DFT results

PBE gives AsB₄Sb₃ in P-43m a calculated density of 5.817 g/cc, an avg. NN distance rNN of 2.191 Å, a lattice parameter a of 5.168 Å, an average distance between As and its 4 nearest neighbours of 2.143 Å and an average distance between Sb and its 4 nearest neighbours of 2.271 Å.